First-principles data

r²SCAN gives the (111) fluorite-type CoSi₂ surface in Fm3̄m, No. 225 (remark: on (111), next to Co and Si) a r2SCAN dissociative adsorption energy of H₂ (adjacent fragments) of -0.77 eV.
r2SCAN+rVV10 predicts that Zn₃Sn₂Ge₅P₆ in I4̄3m, No. 217 has a B0 of 77 GPa.